{"formula": "MoI4* → MoI3* + I* on Si-terminated tetragonal MoSi2(112) with 16.9 preadsorbed Si atoms/nm²", "case": "surface cell area 1.24 nm²", "xc": "optB88-vdW//rev-vdW-DF2", "remark": "the same calculation in rev-vdW-DF2 missed its lab check on clean surfaces' barriers; the surface itself rearranges; the layer rearranges into a lower form than its reference; the layer has a lower arrangement that the search missed; counts from the reactant's rearranged layer", "activation barrier from the adsorbed reactant [eV]": 0.22}
{"formula": "the reaction Ta(CH3)3Cl2* → Ta(CH3)3Cl* + Cl* on Al-terminated Al3Ta(110) precovered with 17.2 Al per nm²", "case": "1.4 nm² cell", "xc": "harmonic transition-state theory on optB88-vdW//rev-vdW-DF2", "remark": "the same calculation in rev-vdW-DF2 missed its lab check on clean surfaces' barriers; may be too fast, as any rise to the separated fragments isn't counted", "log10 of the forward rate constant in s⁻¹ (200 °C)": 9.4, "log10 of the forward rate constant in s⁻¹ (300 °C)": 9.9, "log10 of the forward rate constant in s⁻¹ (400 °C)": 10.3, "log10 of the reaction probability per collision from the gas (300 °C)": -2.3}
{"formula": "H3PO4 attack on a SiF3-OSi(OH)3 cluster representing SiO2 with Si–O bond rupture in aqueous medium", "case": "microsolvated by 2 extra waters, 1 mol/L etchant, associative route", "xc": "r2SCAN-D4/SMD//B3LYP-D4", "remark": "this method missed its lab check", "Gibbs energy of the third intermediate relative to the separated reactants (adduct, 25 °C) [kJ/mol]": 30.7, "Gibbs energy of the product complex relative to the separated reactants (25 °C) [kJ/mol]": 20.5}
{"formula": "amorphous In-Zn-O with In:Zn = 2:1", "case": "In atom (bonded to 5 O; to 6 O without the defect; 2.54 Å from the defect) at an O vacancy (charge +2; the missing O was bonded to 4 In; nearest metals In at 2.1 Å, In at 2.3 Å, In at 2.5 Å, In at 2.6 Å and In at 3.3 Å)", "xc": "r2SCAN meta-GGA", "remark": "such values missed their lab check, which had only other elements; a learned potential made the glass", "quadrupole coupling C_Q of ¹¹⁵In [MHz]": 276, "field-gradient asymmetry η": 0.39}